Simulation summary

baddeleyite (zirconia), Cd_Zr defect, net magnetization 1 μB (q = -1), 0 μB (q = -2)
functional: HISS
remark: one charge is never the lowest (negative U); the host also self-traps holes; such barriers missed their lab check, and real ones can be far lower
Marcus capture barrier (hole capture at charge -2): 0.01 eV

alpha-gallium nitride, Fe_Ga-Si_Ga complex, charge +1, spin 5/2, about C1 symmetry, nucleus: Fe with 4 N at 1.95 to 2.03 Å, part of the defect and with the most spin
functional: r2SCAN on HSE06 geometries
remark: transition-metal guests' couplings missed their lab check; the orbital term is left out, and may be large
isotropic ⁵⁷Fe hyperfine coupling a: -10.6 MHz
axial ⁵⁷Fe hyperfine coupling b (A∥ = a + 2b): -0.12 MHz

A-type lanthanum oxide, scandium–vacancy pair moving on the lanthanum sublattice, path: the lowest for long-range travel within one plane, charge -3
functional: DD-r2SCAN
remark: not checked against measurements
migration barrier: 1.86 eV

breaking of the silicon-silicon bond in SiF₃-SiH(SiH₃)₂ (a molecular model of silicon) by the OH⁻ ion in water, 3 additional explicit water molecules, 1 M etchant, associative mechanism
functional: PBE0-D3(BJ)/SMD//B3LYP-D4
remark: this method missed its lab check; no saddle was found, so a constrained structure stands in for it
Gibbs energy of the first transition state relative to the separated reactants (Si-O forms and H transfer, 25 °C): 37.2 kJ/mol

the gas-phase protolysis Al(OH)2Cl + H2O → Al(OH)3 + HCl
functional: ωB97X-D3(BJ)
reaction entropy at 298 K and 1 bar: -16.1 J/(mol K)
zero-point contribution to the reaction enthalpy: -6.2 kJ/mol

an O vacancy near the interface of Al2O3 on In-terminated InP(001), 3.5 Å into the amorphous Al2O3 from interface 1, the upper cation-terminated (001) face of InP against Al2O3, at a site bonded to 3 Al
functional: TASK
remark: one site in one model; includes a wider rearrangement of the stack; a lower structure may be missing; the same calculation in HSE06 missed its lab check
transition level above valence band of InP (+2/0): 1.70 eV

amorphous In-Ga oxide (In:Ga = 1:5), O atom (bonded to 3 Ga at 1.87 to 1.91 Å), defect-free, quenched sample 3
functional: HSE06 on r2SCAN geometries
remark: such values missed their lab check; a learned potential made the glass
quadrupole coupling C_Q of ¹⁷O: 6.11 MHz

gallium arsenide (GaAs) (F-43m, cubic), ordered substitutional alloy with Sb occupying 1/8 of the As sites, neutral Ga₈As₇Sb supercell, space group F-43m, uniaxial tension along [111], all other stress components relaxed
functional: r2SCAN
transverse strain (along [1-10], at 1% tensile strain): -0.2 %
transverse strain (along [1-10], at 2.5% tensile strain): -0.4 %
transverse strain (along [1-10], at 5% tensile strain): -0.7 %
transverse strain (along [1-10], at 7.5% tensile strain): -1.0 %
transverse strain (along [1-10], at 10% tensile strain): -1.2 %
transverse strain (along [1-10], at 12.5% tensile strain): -1.3 %

conversion of adsorbed CH₂C(O)O and adsorbed oxygen into adsorbed CHC(O)O and adsorbed OH on Rh(100)
functional: harmonic transition-state theory on optB88-vdW//rev-vdW-DF2
remark: the same calculation in rev-vdW-DF2 missed its lab check on barriers
log10 of the forward rate constant in s⁻¹ (200 °C, per site at unit coverages): -0.3
log10 of the forward rate constant in s⁻¹ (300 °C, per site at unit coverages): 1.9
log10 of the forward rate constant in s⁻¹ (400 °C, per site at unit coverages): 3.5
log10 of the backward rate constant in s⁻¹ (300 °C, per site at unit coverages): 2.9

dinickel silicide (Ni₂Si) (Pnma, orthorhombic), Nb_Si defect
functional: r2SCAN
Bader charge of Nb: 1.25 e
magnetic moment of Nb: 0 μB
relaxation volume: 7.8 Å³
shortest Nb-Ni distance: 2.42 Å
shortest Nb-Si distance: 2.97 Å

gaseous Zn(OMe)2, name: dimethoxozinc
functional: G0W0@ωB97X-D3(BJ)//ωB97X-D3(BJ)
remark: not checked against measurements
binding energy of occupied level 2 (counted from the highest, with levels of like energy grouped): 10.6 eV
binding energy of occupied level 3 (counted from the highest, with levels of like energy grouped): 10.9 eV
binding energy of occupied level 4 (counted from the highest, with levels of like energy grouped): 14.3 eV
binding energy of occupied level 5 (counted from the highest, with levels of like energy grouped): 14.5 eV
binding energy of occupied level 6 (counted from the highest, with levels of like energy grouped): 15.2 eV
binding energy of occupied level 7 (counted from the highest, with levels of like energy grouped): 15.3 eV

reaction CoCp2* → Co(Cp)* + (Cp)* on Co/Si-terminated CoSi(100)
functional: r2SCAN+rVV10//rev-vdW-DF2
remark: the same calculation in rev-vdW-DF2 missed its lab check; the energy of spin polarization is rev-vdW-DF2's; may be off by tenths of an eV, from the treatment of spin; may be too high, as its change with spin is borrowed; the path may rise further; only an estimate, as no saddle converged; the slab's lower magnetic state isn't used
activation barrier from the adsorbed reactant: 1.40 eV